Computed values

At the HISS level, a neutral Ag-on-Pd antisite (Ag_Pd) (12-fold site) in tetragonal Ag2 Pd5 Te1 (I4mm, no. 107) (32 atoms per supercell) shows a density of electronic states g(E) within roughly 0.4 eV on either side of the Fermi level of 0.242 states/eV per atom.

According to r2SCAN, Si substituting for P in a sheet of P2WO8 (1 in 6) has a length of lattice vector a of 5.164 Å, a vertical height h between the lowest and highest atoms of 6.556 Å, a mean dopant-site bond length (CN = 4) of 1.623 Å and a per-atom area change ΔA/A0 of 1.095 %.

At the PET-MAD-S 1.6 (machine-learned potential) level, orthorhombic Al3 Cu1 Ge2 Sc2 Y1 (Amm2, no. 38) shows a lowest optical phonon frequency at Γ (imaginary shown as negative) of 122.7 cm^-1.

At the PBEsol level, a free-standing 2D crystal of Cl2 Pt1 Te1 shows an electron affinity (EA) of 5.42 eV.

According to WC, hexagonal As1 Hf1 Mo1(10-10) surface (P-62m, no. 189) (18.3 Å thick film) has a density of electronic states g(E) within roughly 0.2 eV on either side of the Fermi level of 0.535 states/eV per atom.

At the HSE03 level, tetragonal Cu1 Ta2 W1(110) surface (P4/mmm, no. 123) (11.5 Å thick film) shows a work function of 4.86 eV.

At the r2SCAN level, orthorhombic Al1 Ba1 In1 Po4 (I222, no. 23) shows a mean In–neighbor distance (4 nearest neighbors) of 2.909 Å.

According to HSE06, Sr2Pd5Au5 (Pmmm) has a density of electronic states g(E) within roughly 0.4 eV on either side of the Fermi level of 0.253 states/eV per atom.

At the TPSSh level, rhombohedral K1 La2 O6 Ta1 (R3, no. 146) shows a calculated max. energy gap near EF of 4.695 eV and a calculated energy gap between occupied and unoccupied states of 4.695 eV.

At the HSE12 level, the (100) surface of V7Ru (I4/mmm) (8.4 Å film) shows a density of electronic states g(E) within roughly 0.2 eV on either side of the Fermi level of 0.644 states/eV per atom.

According to HSE06, tetragonal Au2 Mg3 Zn1 (P4/mmm, no. 123) (remark: doubtful) has a density of electronic states g(E) within roughly 0.4 eV on either side of the Fermi level of 0.231 states/eV per atom.

According to PBEsol, orthorhombic Cl3 Li2 Tl1(010) surface (Immm, no. 71) (7.7 Å thick film) has an electron affinity (EA) of 2.94 eV.

According to PET-MAD-S 1.6 (machine-learned potential), the (100) surface of Ta3Mo8 (C2/m) (11.3 Å film) has a surface formation energy of 3.49 J/m².

According to PBEsol, hexagonal Co6 Ge6 Li1(10-11) surface (P6/mmm, no. 191) (3.7 Å thick film) has a mean NN distance of 2.299 Å, a distance between the top and bottom atomic planes of the slab of 4.181 Å and a minimum interatomic distance of 2.249 Å.

According to r2SCAN, a neutral C interstitial defect (C_i) in tetragonal Ag2 Au9 Sn1 (P4/mmm, no. 123) (24 atoms per supercell) has a maximum atomic displacement in the host lattice of 0.451 Å.

According to r2SCAN, monoclinic Al7 Ti3(110) surface (C2/m, no. 12) (15.0 Å thick film) has a work function of 4.03 eV.

At the WC level, monoclinic Al4 As1 Ga4 P7 (Cm, no. 8) shows a calculated max. energy gap near EF of 1.347 eV and a calculated energy gap between occupied and unoccupied states of 1.347 eV.

At the MACE-MPA-0 (machine-learned potential) level, rhombohedral Bi1 C3 N6 Y1 (R3c, no. 161) shows a mean atomic volume of 16.9 Å^3/atom.

At the SOGGA level, monoclinic Ge1 Pd5(110) surface (C2/m, no. 12) (4.4 Å thick film) shows a work function of 5.08 eV.

According to r²SCAN+D3(BJ), a neutral Ta-on-Mo antisite (Ta_Mo) (site 2 of 2) in trigonal Mo2 S7 Ta2 Te1 (P3m1, no. 156) (relative to the pure elements, supercell of 36 atoms) has a formation enthalpy of -0.71 eV.

At the r2SCAN level, a neutral C interstitial defect (C_i) in rhombohedral Al1 S2 Sn1 (R-3m, no. 166) (relative to the pure elements, supercell of 28 atoms) shows a formation enthalpy of 2.85 eV.

At the r²SCAN+SOC level, Pb substituting for Ga (Pb_Ga) in tetragonal Ag3 Al4 Ga1 La2 (P-4m2, no. 115) (on 1 of 4 sublattice sites) (remark: doubtful: it includes the strain energy of another functional's geometry) shows a substitution energy of 0.58 eV.

At the BEEF-vdW level, monoclinic Cu1 Rh5 (C2/m, no. 12) shows a density of electronic states g(E) within roughly 0.2 eV on either side of the Fermi level of 1.613 states/eV per atom.

According to rMS-RPBEl, trigonal O6 Ra1 Sb2 (P-31m, no. 162) (remark: doubtful: it includes the strain energy of another functional's geometry) has a ΔEf of -1.76 eV/atom.